Computed values

According to GGA-PBEsol, wurtzite AlN containing 8.33 at.% boron relative to total cations (cell and ions relaxed to zero stress, single Al₄₄B₄N₄₈ SQS cell) has a √(C_33^D/ρ) of 10.94 km/s.
At the HSE06-D3(BJ)//r²SCAN+rVV10 level, the reaction Al(dmae)* + F* + Hdmae(g) → Al(dmae)2* + HF(g) (dmae = 2-dimethylaminoethoxide) at a top Al atom (originally bonded to 3 O and 3 F) on α-Al₂O₃(0001) slab with a fluorinated surface holding 15.3 F per nm² (1.37 nm^2 surface supercell) (remark: not checked against measurements; a state may be metastable) shows a ligand-uptake reaction energy of 0.41 eV.